DFT results

| compound | space group | case | method | remark | result |
|---|---|---|---|---|---|
| amorphous In-Zn oxide (In:Zn = 1:3) | - | nearest metal to an H on metal at an O vacancy holding two H (charge 0) | r²SCAN ΔSCF | not checked against measurements; a learned potential made the glass; some sites include a lasting rearrangement of the glass | avg. ΔBE(Zn 2p) (7 Zn sites, vs. mean Zn BE of the defect-free film) 0.19 eV; min. ΔBE(Zn 2p) (7 Zn sites, vs. mean Zn BE of the defect-free film) -0.01 eV; maximum ΔEB(Zn 2p) over 7 Zn-occupied sites, referenced to the mean for Zn in the defect-free film 0.35 eV; 1σ spread of the Zn 2p core-level binding-energy shift over 7 sites where that atom is Zn 0.12 eV |
| WO3 | P21/c | Al on W's site | DD-RSH-CAM | a charge may not be stable | (+2/+1) CTL above the VBM 1.89 eV; (+2/+1) CTL below the CBM 1.98 eV; (+1/0) CTL above the VBM 2.04 eV; (+1/0) CTL below the CBM 1.83 eV |